Calculated properties

Formula & Space group & System & Functional & Remark & Result \\
\hline
reaction TaH3(Cp)* → TaH2(Cp)* + H* on Si-terminated TaSi2(10-12) & - & - & optB88-vdW//rev-vdW-DF2 & this method puts whole depositions too far uphill; the surface itself rearranges & surface reaction energy ΔE, each adsorbate in its own cell -0.62 eV \\
4H-SiC & P63mc & Ta on C's site, 4H polytype, quasi-cubic (k) C site, charge +1, Ta relaxed off the site & HSE & from a small supercell, whose images affect the defect strongly & Ta self-force constant along the softest principal axis 18.8 eV/Å²; Ta self-force constant in the principal direction of intermediate stiffness 37.9 eV/Å²; maximum principal value of the onsite force-constant tensor Φ_ii of the tantalum atom 38.4 eV/Å² \\
gaseous Zr(NMe2)4(NHMe2) & - & - & PBE0-D3(BJ) & - & shortest Zr–N bond distance between the central atom and a ligand 2.063 Å; d_max(Zr-N), center to ligand 2.559 Å; IAO charge on the central Zr 1.39 e; Q_Bader of the central Zr 2.43 e \\
Ti(CH3NCH2)(N(CH3)2)Cl2 adsorbate on N–Ti-terminated TiN(100) & - & - & rev-vdW-DF2 & - & max. Ti-N bond length (adsorbate) 2.15 Å; max. C-N bond length (adsorbate) 1.47 Å; max. Ti-Cl bond length (adsorbate) 2.51 Å \\
BCC W asymmetric tilt GB (Σ3, GB planes (774)/(558), tilt axis [1-10]) & - & - & GGA-PBEsol & the same calculation in r2SCAN missed its lab check & γ_GB 2.385 J/m² \\
aqueous cleavage of the Zn-O bond of Zn(OH)(H2O)2-OZn(OH)(H2O)2 (a cluster model of an oxide of In, Ga, Zn or Sn, such as IGZO or ITO) by Cl⁻ & - & with 3 extra explicit water molecules and 1 M etchant, route where the new group first attaches to the metal & r2SCAN-D4/SMD//B3LYP-D4 & this method missed its lab check; the change with temperature is unreliable; the metal has fewer neighbors than in many solids, so may react far more easily than its film; the metal may hold too few waters; ωB97M-V's barriers on metals are below measured ones; forms with a further bridge, which can be much lower, were left out & log10 k (Eyring, per bond, k in s⁻¹, 80 °C, 1 M etchant) 7.7 \\
bixbyite yttrium oxide & - & nitrogen–vacancy defect pair (NO–VY), ground-state structure at each charge state q & HSE & not checked against measurements & relaxation volume in charge state 0 4.8 Å3 \\
2H-molybdenum disulfide & #194 & carbon–titanium defect pair (CS–TiMo), 2H polytype, lattice fixed to experiment, defect charge -1, point group Cs & HSE & - & ⟨d(C–Mo)⟩ over 2 Mo neighbors of the defect C 2.005 Å \\